DFT (PBE) run on Nb3Se8V (P3m1, #156) finished: magnetic moment per atom = 0.1 Bohr magnetons per atom